Simulation summary

bulk Si (Fd-3m) containing Bi_Si defects at a site fraction of 1.56% (7.7×10²⁰ cm⁻³), periodically doped with neutral impurities, r2SCAN cell parameters from before doping, excluding SOC by LAK on r²SCAN geometries (remark: not checked against measurements) → calculated undoped host band gap 1.137 eV
InGaZnO$_{4}$ in the amorphous state, O atom (bonded to 2 In and 1 Ga; 3.03 Å from the defect) at interstitial H (charge +1; as a hydroxyl; nearest metals Zn at 2.3 Å, In at 2.5 Å, In at 2.6 Å, Ga at 2.8 Å and Zn at 3.0 Å) by r2SCAN meta-GGA (remark: not checked against measurements; a learned potential made the glass; without the cell's charged background, about 0.2 eV higher per unit of positive charge; with the core hole its sign may differ) → initial-state ΔBE(O 1s) vs. the O mean in the defect-free film -0.23 eV, defect-induced initial-state shift in the O 1s binding energy of the same atom 0.00 eV
bare W(110) slab, O atom (bonded to C, and to W of the surface; accepting an H bond from O) of intact adsorbed acetylacetone (enol), adsorbed at a surface density of 0.88 × 10¹⁴ per cm² by r²SCAN ΔSCF on r²SCAN+rVV10 geometries (remark: not checked against measurements) → core-level O 1s binding-energy shift (relative to O bonded to C in gaseous Hacac, after adding the adsorbate-free surface's work function) -1.09 eV, initial-state part of the O 1s shift (relative to O bonded to C in gaseous Hacac, after adding the adsorbate-free surface's work function) 1.86 eV, final-state (screening) part of the O 1s shift (relative to O bonded to C in gaseous Hacac, after adding the adsorbate-free surface's work function) -2.95 eV
(110)-twinned MnP-type NiSi with Si replaced by Mo at the twin boundary, solute concentration per unit boundary area: 1.47 nm⁻² by RPBE (remark: not checked against measurements) → E$_{seg}$ (best site, relative to the matching site in bulk NiSi, negative if bound) -1.30 eV
wurtzite aluminum nitride (P6$_{3}$mc), C$_{N}$ defect, total magnetic moment 1 μB for q = +4 and 0 μB for q = +3 by HSE06 hybrid DFT (remark: it has rearranged away from the named sites; one charge is never the lowest (negative U); an unsure charge correction) → offset ΔQ of the potential energy curve minima for charge states +4 and +3 2.64 amu^½ Å, maximum atomic displacement between charge states +4 and +3 0.37 angstrom
thermal ALD of Ru on Ru(0001) from Ru(C6H6)(chd), then NH3, doses: 10 Pa for 2 s then 100 Pa for 10 s, with 5 s purges, chd: 1,3-cyclohexadiene by a mean-field microkinetic model on rev-vdW-DF2 (worse than guessing on published processes) (remark: this model missed its lab check; the model has no sink for the precursor's carbon, so any that stays limits growth; unlimited, CVD-like growth from an endless supply of gas, with solid C favoured) → net areal density of Ru atoms added per cycle at 100 °C 4.8 atoms/nm²
substitutional Na on the Mo site in freestanding 2H-MoS$_{2}$ monolayer by rev-vdW-DF2 (remark: such values missed their lab check) → E(+/0) - E$_{VBM}$ 0.06 eV, E$_{CBM}$ - E(+/0) 1.67 eV, CTL (+1/0) w.r.t. vacuum -6.10 eV, E(0/−) - E$_{VBM}$ 0.93 eV, E$_{CBM}$ - E(0/−) 0.80 eV, CTL (0/-1) w.r.t. vacuum -5.23 eV
reaction TiCpCl* → Ti(Cp)* + Cl* on Al-terminated γ-TiAl(110) by r²SCAN+rVV10//rev-vdW-DF2 (remark: this method puts whole depositions too far uphill; the energy of spin polarization is rev-vdW-DF2's; the slab's lower magnetic state isn't used) → ΔE$_{r}$ (each adsorbed species calculated separately) 0.34 eV
reaction 2 Ru(dmbd)(CO)3(g) + 3/2 Si2H6(g) → Ru2Si3(s) + 6 C2H2(g) + 6 CO(g) + 17/2 H2(g), dmbd: 2,3-dimethylbutadiene by r²SCAN+rVV10//rev-vdW-DF2 (remark: this method missed its lab check, putting depositions too far uphill) → reaction energy (electronic) 18.72 eV, reaction free energy at 200 °C with each gas at 1 bar 5.78 eV, reaction free energy at 300 °C with each gas at 1 bar 3.47 eV, reaction free energy at 400 °C with each gas at 1 bar 1.15 eV
the aqueous cleavage of the Si-C bond of Si(OH)F2-CH2SiH3 (a cluster model of SiC or SiCO) by F⁻, 3 further explicit waters, etchant at 1 mol/L, associative path by ωB97M-V/SMD//B3LYP-D4 (remark: this method missed its lab check; the change with temperature is unreliable) → ΔG‡ at 80 °C (maximum rise in G from the reactants or any prior minimum) 150.0 kJ/mol, lg(k/s⁻¹) per bond from Eyring theory at 80 °C and c(etchant) = 1 mol/L -9.3
clean TiN (100) facet, reaction RuO4 → RuO3* + O* at a full inhibitor layer of acetylacetone (enol) (bound by Hacac → C5H7O2* + ½ H2; 3.4 per nm²), supercell area 1.78 nm², p$_{gas}$ = 10 Pa by transition-state theory on rev-vdW-DF2//r²SCAN+rVV10 (remark: not checked against measurements; each molecule is taken to wait as the bound ion; from a constrained structure, not a true saddle; its electronic state is in doubt; the adsorbed precursor is ionized, so this holds only at about one per cell; the rate leaves out the wait in a deeper state, so may be far too fast; the top may be a constrained point on the way into the layer; with estimated vibrations) → log10 of the net turnover frequency in s⁻¹ at 150 °C, neglecting competing reactions -1.5, log10 of the net turnover frequency in s⁻¹ at 250 °C, neglecting competing reactions 1.0, log10 of the net turnover frequency in s⁻¹ at 350 °C, neglecting competing reactions 1.8
reaction Cu(P(CH3)3)(Cp)* + H* → Cu(P(CH3)3)* + CpH* on Al-terminated θ-CuAl2(001) by r²SCAN+rVV10//rev-vdW-DF2 (remark: this method puts whole depositions too far uphill) → ΔE$_{r}$ (each adsorbed species calculated separately) -1.59 eV
amorphous AlF3, reaction Al* + 3 F* + 3 SiI4(g) → Al vacancy + AlI3(g) + 3 SiFI3(g) at a top Al atom (originally bonded to 5 F), 1.39 nm² cell by RPBE//r²SCAN+rVV10 (remark: r2SCAN+rVV10 missed its lab check on which materials etch; one site of one small amorphous model) → overall reaction energy, normalized per atom removed 1.81 eV
polar orthorhombic ZrO$_{2}$ (space group Pca2_1) with 6.25% of the cations replaced by Y and 6.25% by Nb, (001) film, 0% biaxial strain, one Zr$_{28}$Y$_{2}$Nb$_{2}$O$_{64}$ SQS, lowest-barrier unconstrained switching path found, 32 f.u. by DFT-LDA (remark: not checked against measurements) → barrier height for polarization switching 27.0 meV per formula unit
O_Te–V_Te complex with both defects in the same Te plane of free-standing monolayer 2H-MoTe$_{2}$ by HSE06 hybrid DFT (remark: such sites, shapes and spins missed their lab check) → net magnetic moment from spin at q = +1 1 Bohr magnetons, nearest-neighbour O–Mo distance in charge state +1 2.00 angstrom, Bader (QTAIM) charge of the O atom, q = +1 -1.12 e, net magnetic moment from spin at q = 0 0.0 Bohr magnetons, nearest-neighbour O–Mo distance in charge state 0 2.02 angstrom, Bader (QTAIM) charge of the O atom, q = 0 -1.13 e
amorphous In-Ga-Zn-O (In:Ga:Zn = 3:1:2), Zn atom (bonded to 4 O at 1.96 to 2.03 Å), defect-free, melt-quenched sample 5 by r2SCAN meta-GGA (remark: such values missed their lab check; a learned potential made the glass) → ⁶⁷Zn quadrupolar coupling constant C_Q -4.6 MHz, EFG asymmetry parameter η 0.58